formula & space group & theory & remark & formation energy [eV per atom] & observed \\
\hline
BaIn4GeSi2 & P4/mmm, No. 123 & SevenNet-0 (machine-learned potential) & - & -0.12 & - \\
InB6As7 & R3, No. 146 & r2SCAN & - & 0.01 & - \\
Ni3Au & P6_3/mmc, No. 194 & MACE-MPA-0 (machine-learned potential) & - & 0.10 & - \\
PtAgF6 & P-31c, No. 163 & SevenNet-l3i5 (machine-learned potential) & - & -1.33 & - \\
AgHgPS2O2 & C2, No. 5 & MACE-MPA-0 (machine-learned potential) & - & -0.83 & - \\
titanium orthosilicate & I-4m2, No. 119 & RPA@r2SCAN & - & -2.96 & - \\
TaSn2Se4Te2 & P3m1, No. 156 & SCAN+rVV10 & - & -0.14 & - \\
Cu3TeF8 & C222 & SevenNet-0 (machine-learned potential) & doubtful: it relaxed to a cell whose proportions differ from the given one's by over 8% & -1.47 & - \\
Pt6HfGe4 & P-6m2, No. 187 & r2SCAN & - & -0.50 & - \\
MnFe & P4/nmm, No. 129 & PBEsol & - & 0.06 & - \\
Au7Ge & Fm-3m & rSCAN & - & 0.08 & - \\
BaLa2PbO6 & R-3 & r2SCAN & - & -2.73 & - \\
Ce4CuPt3In2 & Amm2, No. 38 & PBEsol & - & -0.77 & - \\
Pb2HfZrF12 & C222 & PBEsol & - & -3.25 & - \\
Ba4CuPdSi6 & Fmm2 & SevenNet-0 (machine-learned potential) & - & -0.56 & - \\
Cd9Li & Pmmm, No. 47 & PET-MAD-S 1.6 (machine-learned potential) & - & -0.06 & - \\
Sb2Se & C2/m, No. 12 & optB88-vdW & doubtful: it includes the strain energy of another functional's geometry & 0.03 & - \\
TlAu2Sb & P4/mmm & optB88-vdW & - & 0.11 & - \\
In5GaAl2N4As4 & Pm, No. 6 & PBEsol & - & -0.13 & - \\
MnFe5Ga6 & Immm & PET-OMat-S (machine-learned potential) & not the ground state & -0.07 & - \\
Cs3K2AuBi2 & R-3m & r2SCAN & - & -0.57 & - \\
PbCdSn2S4 & I4/mmm, No. 139 & SevenNet-0 (machine-learned potential) & - & -0.46 & - \\
ZrMoSe2Te2 & P-3m1, No. 164 & HSE06 & doubtful: it includes the strain energy of another functional's geometry & -0.59 & - \\
wurtzite mercury telluride & - & optPBE-vdW & - & -0.06 & HgTe (cubic, F-43m): formation enthalpy -32.2 kJ/mol, or -0.167 eV/atom (298 K) \\
BaReF6 & R-3m, No. 166 & SevenNet-0 (machine-learned potential) & - & -2.73 & - \\
In4Te2SeS & R3m, No. 160 & HSE06+D3(BJ) & - & -0.48 & - \\
Mg2ZnGe2O7 & P-421m & MACE-MPA-0 (machine-learned potential) & - & -1.97 & - \\
YRh2GaPb & P4/nmm & PBEsol & - & -0.50 & - \\
Hf3FeIr2 & P4/mmm & PET-OMat-S (machine-learned potential) & - & -0.72 & - \\
C2H8CdI2N4O2 & P2_1/c, No. 14 & r2SCAN+D3(BJ) & - & -0.63 & - \\
Co4ZnSi3 & R3, No. 146 & r2SCAN & - & -0.37 & - \\
BaSrGe2Se4 & P2/m, No. 10 & PET-MAD-S 1.6 (machine-learned potential) & - & -1.19 & - \\